{"compound": "amorphous SiO2 with 1.4 free OH per nm²", "system": "ligand transfer O* + SO2Cl2 → O-SO2Cl* + Cl*, which hands Cl to a top Si atom (originally bonded to 4 O), 1.45 nm² cell", "method": "HSE06-D3(BJ)//r²SCAN+rVV10", "remark": "not checked against measurements; one patch of a glass that a learned potential made; the site is in a strained three-membered ring; the surface is metastable, as it has a lower form", "activation energy Ea, referenced to the adsorbed state [eV]": 2.42, "transition-state energy relative to the separated reactants [eV]": 1.71, "reverse reaction barrier [eV]": 3.38, "effective activation energy Ea,eff (largest uphill climb from any state to a later one) [eV]": 2.42}